When YAuF6 (Cmme) is calculated with r2SCAN, the ρ_calc is 5.46 g/cc, the energy above the convex hull of competing phases is 55 meV per atom and the cohesive energy is 4.38 eV atom⁻¹. When BNO4 (P21) is calculated with r2SCAN+rVV10, the ρ_calc is 2.11 g/cc, the energy above the convex hull of competing phases is 55 meV per atom and the cohesive energy is 4.89 eV atom⁻¹. We ran r2SCAN on SrLa3SbSe4 (Pnma) and found that its ρ_calc is 5.34 g/cc, its energy above the convex hull of competing phases is 105 meV per atom and its cohesive energy is 4.99 eV atom⁻¹. We ran r2SCAN on Ta4Mn5CoAl2 (P-4m2) and found that its ρ_calc is 11.29 g/cc, its energy above the convex hull of competing phases is 66 meV per atom, its cohesive energy is 5.16 eV atom⁻¹ and its Fermi-level density of states is 0.38 per eV per atom.